crystal	symmetry	method	cell volume per atom [A^3/atom]
CaNi2O4	I41/a, #88	PBE	11.7